DFT results

Cd2P3I [C2/c], Te substitutional on I (Te(I)), 1 in 6 / r²SCAN / lattice constant a 8.319 Å / lattice constant b 9.392 Å / lattice constant c 7.513 Å / mean distance from the doped site to its 4 nearest neighbours 2.997 Å / change in volume per atom -0.856 %
CsNbP2O8 [C2/m], Cl substitutional on O (Cl(O)) (site 3 of 3), 1 in 24 / HSE / lattice constant a 8.842 Å / lattice constant b 5.325 Å / lattice constant c 9.230 Å / mean distance from the doped site to its nearest neighbour 2.103 Å / change in volume per atom 3.799 %